DFT results

one-dimensional long-period superstructure PdCu3(111) [P4/mmm]
functional: r²SCAN
electron work function: 4.5 eV